First-principles data

With r²SCAN on r²SCAN+rVV10 geometries, we obtain for one Ar atom in glassy LaAlO3 (at one cell's bottleneck, in a ring of 5 Al and 5 O atoms, centred 1.63 Å from the nearest atom of the undisturbed glass, closest contact Ar to O 2.51 Å) (remark: not checked against measurements; a learned potential made the glass; bonds of the glass change; one of the path's saddles is unconfirmed, so the barrier may be too low) an ETS − E_gas for permeation (TS: highest point of the easiest path through the glass, gas: free-gas reference state) of 3.61 eV and a diffusion barrier (highest point on the lowest-barrier path through the glass, relative to the lowest-energy site) of 2.80 eV.

With r²SCAN on r²SCAN+rVV10 geometries, we obtain for one triplet O2 molecule in glassy HfO2 (at one cell's bottleneck, in a ring of 4 Hf and 4 O atoms, centred 1.77 Å from the nearest atom of the undisturbed glass, closest contact O to O 2.09 Å) (remark: not checked against measurements; a learned potential made the glass; the search can miss sites where the gas takes an electron or reacts; for the intact gas, which may also react with the glass; the gas is partly an ion, which semilocal DFT favours; some of the gas's spin passes to the glass; a lower path may be missing) an ETS − E_gas for permeation (TS: highest point of the easiest path through the glass, gas: free-gas reference state) of 4.47 eV and a diffusion barrier (highest point on the lowest-barrier path through the glass, relative to the lowest-energy site) of 3.05 eV.

With PBE0-D3(BJ) on r²SCAN+rVV10 geometries, we obtain for one CO molecule in glassy GeS2 (at the bottleneck of one simulation cell, centered 2.46 Å from the nearest atom of the unperturbed glass, shortest guest–host contact O···S 3.00 Å) (remark: not checked against measurements; a learned potential made the glass) an ETS − E_gas for permeation (TS: highest point of the easiest path through the glass, gas: free-gas reference state) of 0.24 eV and a diffusion barrier (highest point on the lowest-barrier path through the glass, relative to the lowest-energy site) of 0.44 eV.

With rev-vdW-DF2 on r²SCAN+rVV10 geometries, we obtain for one N2 molecule in borosilicate glass (Si30B8O72 model, Si:B = 15:4) (at one cell's bottleneck, in a ring of 6 Si, 2 B and 8 O atoms, centred 1.99 Å from the nearest atom of the undisturbed glass, closest contact N to O 2.64 Å) (remark: not checked against measurements; the glass is a bond-switching model) an ETS − E_gas for permeation (TS: highest point of the easiest path through the glass, gas: free-gas reference state) of 0.76 eV and a diffusion barrier (highest point on the lowest-barrier path through the glass, relative to the lowest-energy site) of 1.04 eV.

Calculations on one NH3 molecule in amorphous hydrogenated silicon-rich nitride (SiN:H) with 13 atomic percent hydrogen (simulation cell Si52N56H16) (at one cell's bottleneck, in a ring of 10 Si and 6 N atoms, centred 1.33 Å from the nearest atom of the undisturbed glass, closest contact H to H 1.65 Å) with rev-vdW-DF2 on r²SCAN+rVV10 geometries (remark: not checked against measurements; the glass is a bond-switching model; for the intact gas, which may also react with the glass; a lower path may be missing) yield an ETS − E_gas for permeation (TS: highest point of the easiest path through the glass, gas: free-gas reference state) of 1.90 eV and a diffusion barrier (highest point on the lowest-barrier path through the glass, relative to the lowest-energy site) of 2.31 eV.

With rev-vdW-DF2 on r²SCAN+rVV10 geometries, we obtain for one triplet O2 molecule in amorphous MgAl2O4 (at one cell's bottleneck, centred 1.03 Å from the nearest atom of the undisturbed glass, closest contact O to Al 1.90 Å) (remark: not checked against measurements; a learned potential made the glass; bonds of the glass change; the search can miss sites where the gas takes an electron or reacts; for the intact gas, which may also react with the glass; the gas reacts beyond the saddle; the barrier is only a lower bound for its path; the gas is partly an ion, which semilocal DFT favours; some of the gas's spin passes to the glass; a lower path may be missing) an ETS − E_gas for permeation (TS: highest point of the easiest path through the glass, gas: free-gas reference state) of 3.02 eV and a diffusion barrier (highest point on the lowest-barrier path through the glass, relative to the lowest-energy site) of 2.30 eV.

Calculations on one Kr atom in glassy Sc2O3 (at one cell's bottleneck, in a ring of 4 Sc and 4 O atoms, centred 1.62 Å from the nearest atom of the undisturbed glass, closest contact Kr to O 2.41 Å) with r²SCAN+rVV10 (remark: not checked against measurements; a learned potential made the glass; bonds of the glass change; a lower path may be missing) yield an ETS − E_gas for permeation (TS: highest point of the easiest path through the glass, gas: free-gas reference state) of 6.03 eV, a diffusion barrier (highest point on the lowest-barrier path through the glass, relative to the lowest-energy site) of 3.07 eV and a change in the permeation barrier due to zero-point motion of 0.03 eV.

Calculations on one Ar atom in amorphous TiSi2O6 (at one cell's bottleneck, in a ring of 2 Ti, 4 Si and 6 O atoms, centred 1.86 Å from the nearest atom of the undisturbed glass, closest contact Ar to O 2.66 Å) with r²SCAN+rVV10 (remark: not checked against measurements; a learned potential made the glass) yield an ETS − E_gas for permeation (TS: highest point of the easiest path through the glass, gas: free-gas reference state) of 1.30 eV, a diffusion barrier (highest point on the lowest-barrier path through the glass, relative to the lowest-energy site) of 1.57 eV and a change in the permeation barrier due to zero-point motion of 0.03 eV.